First-principles data

compound  system  functional  remark  C-H distance in the transition state (breaking bond) [Å]  magnitude of the transition state's imaginary frequency (rigid slab) [cm-1]  net Bader charge on the adsorbate in the transition state [e]  zero-point correction to the forward barrier [eV]
CH$_2$CH* dissociation to C$_2$H$_2$* + H* at the (100) surface of iridium  -  rev-vdW-DF2  -  1.44  749  -0.30  -0.05
Rh(CH$_2$CHCH$_2$)$_3$* → Rh(CH$_2$CHCH$_2$)$_2$(CH$_2$CHCH)* + H* on Rh(211) precovered with 7.9 NH/nm²  1.78 nm² surface supercell  rev-vdW-DF2  the layer rearranges into a higher form than its reference, and a lower one may exist; the barrier may be too low, as DFT didn't follow the whole path  1.56  728  -0.50  -0.21
reaction Ru(EtCp)(dmpd)* → Ru(CH3C(CH2)CHC(CH2)CH2)(EtCp)* + H* on Ru(10-15) precovered with 5.9 CO per nm²  1.69 nm² cell, dmpd: 2,4-dimethylpentadienyl  rev-vdW-DF2  -  1.48  671  -0.05  -0.08
the reaction Mo(acac)3* → Mo(CH3C(O)CC(CH3)O)(acac)2* + H* on Mo(110) precovered with 3.4 C2H5 per nm²  1.75 nm² cell, acac: acetylacetonate  rev-vdW-DF2  -  1.53  971  -3.11  -0.12